Calculated properties

- α-cristobalite SiO2(101) with 4.9 F per nm², etch step (*O)3SiF + H(g) → (*O)2SiHF + *O• (H• breaking the Si-O back bond, from the Si side), 1.63 nm² cell: RPBE//r²SCAN+rVV10 (remark: r2SCAN+rVV10 missed its lab check on barriers; a lower path may exist; semilocal DFT tends to lower or remove radicals' barriers; the saddle may be that of another motion) energy barrier from the adsorbed reactants to the transition state 1.57 eV, barrier height relative to the separated reactants 1.64 eV, backward barrier 0.03 eV, overall activation barrier ΔE‡ (largest uphill difference between any state and a subsequent one) 1.64 eV
- Si(111) with one F on each top Si atom, etch step (*Si)3SiF + CF3(g) → (*Si)2SiF(CF3) + *Si• (CF3• breaking the Si-Si back bond), lateral cell area of 1.15 nm²: r²SCAN+rVV10 (remark: this method missed its lab check on barriers; semilocal DFT tends to lower or remove radicals' barriers) intrinsic activation energy (relative to the adsorbed reactant) 0.69 eV, TS energy relative to separated reactants 0.49 eV, Ea,overall (largest rise from any state to a later one) 0.69 eV